Calculated properties

* Ag₃Pd₄Te [I4/mmm], neutral silver-site vacancy (14-fold site), 32-atom cell, from the pure elements: r2SCAN+SOC E_f 1.09 eV
* Ga2AsSb [P21], neutral Sb vacancy, 32-atom cell, from the pure elements: hybrid DFT (HSE06) (remark: doubtful: it includes the strain energy of another functional's geometry) E_f 0.38 eV
* In₄SnMnS₈ [R3m], neutral sulfur-site vacancy (next to 3 In and 1 Sn), 28-atom cell, from the pure elements: DFT (LDA) (remark: not the ground state; doubtful: it includes the strain energy of another functional's geometry) E_f 2.39 eV
* Ba8RhAu4 [R-3m], neutral Ba vacancy (3-fold site), 26-atom cell, from the pure elements: PET-OMAD-S (machine-learned potential) E_f 1.32 eV